{"compound": "BeO(11−20) with a CuZn(110) overlayer", "method": "r²SCAN+rVV10", "remark": "this method failed a lab check: a work of adhesion's change between two substrates", "ideal work of separation [J m-2]": 0.40, "interfacial work of adhesion (bounded above by 2γ of the metal) [J m-2]": 0.40, "wetting angle [degrees]": 139}
{"compound": "P4/mmm CoPt(001) on P63mc ZnO(11-20)", "method": "r²SCAN+rVV10", "remark": "this method failed a lab check: work of separation", "ideal work of separation [J m-2]": 1.99}
{"compound": "Pm-3m Ba3SnO(110) on R-3 ZnSnF6(01-12)", "method": "r²SCAN+rVV10 with HSE06 band edges", "remark": "this method failed a lab check: a barrier's change between two metals on one substrate", "Schottky barrier Φn [eV]": 0.09, "Schottky barrier Φp [eV]": 6.24}
{"compound": "Bi2Se3/antimonene vdW heterojunction", "method": "r²SCAN+rVV10", "remark": "unreliable, as it has next to no gap", "Eb [meV/Å²]": 13.14, "interface spacing [Å]": 3.483, "interface dipole energy [eV]": 0.165}
{"compound": "Ta(110) grown on FeP2(010)", "method": "r²SCAN+rVV10", "shortest distance across the interface [Å]": 2.47, "interface dipole potential [eV]": -0.37}
{"compound": "cubic LaAlO3(110) on Y2O3(110)", "method": "r²SCAN+rVV10 with HSE06 band edges", "valence-band edge of the film above that of the substrate [eV]": -0.15, "conduction-band edge of the film above that of the substrate [eV]": -0.96}
{"compound": "InGaO3(10-12) on Ag3PS4(100)", "method": "r²SCAN+rVV10 with HSE06 band edges", "valence-band edge of the film above that of the substrate [eV]": -2.26, "conduction-band edge of the film above that of the substrate [eV]": -1.26}
{"compound": "P-3m1 ZrS2(0001) on R3m Ga3PO7(11-20)", "method": "r²SCAN+rVV10", "ideal work of separation [J m-2]": 0.88, "shortest distance across the interface [Å]": 1.91, "interface dipole potential [eV]": -0.54}
{"compound": "ScIr on Ge(110)", "method": "r2SCAN meta-GGA", "interface energy [J m-2]": 0.66}
{"compound": "NdSb(100) grown on RbLaO2(0001)", "method": "r²SCAN+rVV10", "shortest distance across the interface [Å]": 3.91, "interface dipole potential [eV]": 2.22}
{"compound": "Pbam Y4C5(010) on P63/mmc WS2(0001)", "method": "r²SCAN+rVV10 with HSE06 band edges", "remark": "this method failed a lab check: a barrier's change between two metals on one substrate", "Schottky barrier Φn [eV]": 0.49, "Schottky barrier Φp [eV]": 1.01}
{"compound": "MgGa2O4(001) with a Cu(001) overlayer", "method": "r²SCAN+rVV10", "equilibrium interface separation deq [Å]": 2.19}
{"compound": "Bi(01-15)/cubic CdS(100) interface", "method": "r²SCAN+rVV10 with HSE06 band edges", "remark": "this method failed a lab check: a barrier's change between two metals on one substrate", "Schottky barrier Φn [eV]": 0.50, "Schottky barrier Φp [eV]": 1.61}
{"compound": "a-HfO2/crystalline Ta3Pt interface, with 2 O/nm² at the interface", "method": "r2SCAN meta-GGA", "remark": "a learned potential made the glass", "work function of the metal surface exposed by separating the interface [eV]": 4.779, "rigid work of separation [J m-2]": 3.782}
{"compound": "Ge/GaAs0.0625P0.75Sb0.1875 on GaAs(110)", "method": "HSE06+SOC", "valence-band edge of the first layer above that of the second layer [eV]": 0.571, "computed band gap of the first layer [eV]": 0.711, "computed band gap of the second layer [eV]": 1.536}
{"compound": "Mg substituting for Al, Ga or In at the In0.5Al0.5As/In0.5Ga0.5As(001) interface", "system": "incorporated dose: 1.44x10^14 at/cm2", "method": "r2SCAN meta-GGA", "relative energy when substituting for Al in the first In0.5Al0.5As atomic layer (main interface site = 0) [eV]": 0.05, "energy change on moving the impurity from the main interface site to the In site in the bulk of In0.5Al0.5As [eV]": 0.19, "energy change on moving the impurity from the main interface site to the Al site in the bulk of In0.5Al0.5As [eV]": 0.11}
{"compound": "anatase-structured TiO2(101) with a Co(0001) overlayer", "method": "r²SCAN+rVV10", "equilibrium interface separation deq [Å]": 1.63}
{"compound": "MgSe0.5625Te0.4375/GaSb on GaSb(110)", "method": "HSE06+SOC", "remark": "this method failed a lab check: barrier for electrons", "conduction-band edge of the second layer above that of the first layer [eV]": -0.422}
{"compound": "Sr3Sb on amorphous HfO2", "method": "r2SCAN meta-GGA", "remark": "a learned potential made the glass; this method failed a lab check: effective work function on HfO₂", "Φm,eff [eV]": 3.163}
{"compound": "Cu(001) on W-ended WC(0001) (tungsten carbide structure)", "method": "r²SCAN+rVV10", "ideal work of separation [J m-2]": 4.39, "interfacial work of adhesion (bounded above by 2γ of the metal) [J m-2]": 4.04, "wetting angle [degrees]": 0, "equilibrium interface separation deq [Å]": 2.14}
{"compound": "RuO2(110) with a Mo(110) overlayer", "method": "r²SCAN+rVV10", "remark": "this method failed its lab check", "ideal work of separation [J m-2]": 4.15, "interfacial work of adhesion (bounded above by 2γ of the metal) [J m-2]": 4.15, "wetting angle [degrees]": 77}
{"compound": "ZrSiO4(101) with a Sb(0001) overlayer", "method": "r²SCAN+rVV10", "equilibrium interface separation deq [Å]": 2.83}
{"compound": "Zn0.0625Cd0.9375Te/CdS0.1875Te0.8125 on CdSe0.3125Te0.6875(001)", "method": "HSE06+SOC", "conduction-band edge of the second layer above that of the first layer [eV]": -0.242, "valence-band edge of the first layer above that of the second layer [eV]": 0.155, "computed band gap of the first layer [eV]": 1.273, "computed band gap of the second layer [eV]": 1.186}
{"compound": "Mg2V2O7(001) on Te(10-10)", "method": "r²SCAN+rVV10 with HSE06 band edges", "valence-band edge of the film above that of the substrate [eV]": -3.55, "conduction-band edge of the film above that of the substrate [eV]": 0.26}
{"compound": "Sn_Si at the C54-TiSi2(311)/Si(111) interface", "system": "incorporated dose: 1.3x10^14 at/cm2", "method": "r2SCAN meta-GGA", "remark": "an idealized interface; this method failed its lab check", "change in electron barrier height upon doping [eV]": -0.04}
{"compound": "Mo-terminated Mo3Si(001) with a Cr(110) overlayer", "method": "r²SCAN+rVV10", "ideal work of separation [J m-2]": 4.03, "interfacial work of adhesion (bounded above by 2γ of the metal) [J m-2]": 4.03, "wetting angle [degrees]": 73, "equilibrium interface separation deq [Å]": 1.73}
{"compound": "PtSeTe/MoTeS vdW heterojunction", "method": "HSE06 with r²SCAN's spin-orbit shift", "remark": "unreliable, as it has next to no gap", "computed band gap of the bottom layer [eV]": 1.490, "computed band gap of the top layer [eV]": 1.131}
{"compound": "P63/mmc V2AlC(0001) on P-6m2 ZrTe(11-20)", "method": "r²SCAN+rVV10", "ideal work of separation [J m-2]": 2.90, "shortest distance across the interface [Å]": 2.58, "contact potential difference Φ(film) − Φ(substrate) [eV]": 1.18}
{"compound": "Rb2Se(111) grown on CaZn2As2(0001)", "method": "r²SCAN+rVV10", "ideal work of separation [J m-2]": 0.35, "shortest distance across the interface [Å]": 2.42, "interface dipole potential [eV]": -1.82}
{"compound": "In(101) grown on TiPtGe(110)", "method": "r²SCAN+rVV10", "remark": "this method failed a lab check: work of separation", "ideal work of separation [J m-2]": 2.04}
{"compound": "Pm-3n Nb3Sn(110) on R-3m RbDyO2(10-14)", "method": "r²SCAN+rVV10 with HSE06 band edges", "remark": "this method failed a lab check: a barrier's change between two metals on one substrate; 4f levels left out", "Schottky barrier Φn [eV]": 0.72, "Schottky barrier Φp [eV]": 4.32}
{"compound": "AgInSe2(103) on CuGaTe2(103), lattice match 2", "method": "HSE06 hybrid DFT", "remark": "not checked against measurements", "valence-band edge of the film above that of the substrate [eV]": -0.76, "conduction-band edge of the film above that of the substrate [eV]": -1.08}